Calculated properties

formula; system; functional; remark; isotropic ¹¹⁵In hyperfine coupling [MHz]; principal ¹¹⁵In hyperfine value (smallest in size) [MHz]; principal ¹¹⁵In hyperfine value (middle in size) [MHz]; principal ¹¹⁵In hyperfine value (largest in size) [MHz]
amorphous InGaZnO4 quenched at 270 K/ps; "In atom (neighbours O at 2.06, 2.09, 2.11, 2.20 and 2.35 Å; nearest metal Ga at 2.92 Å; 2.33 Å from the defect) at an O vacancy (charge +1; the missing O was bonded to 2 In and 1 Ga; nearest metals Ga at 1.3 Å, In at 2.3 Å, In at 3.0 Å, Zn at 3.1 Å and Zn at 3.6 Å)"; HSE06 on r2SCAN geometries; "not checked against measurements; a learned potential made the glass; it may ionize in a larger cell; this method's Ga and In couplings were 30 to 70% too small in two measured radicals; the isotropic part lacks core polarization; this form is never the stable one in HSE06"; 399; 385; 385; 427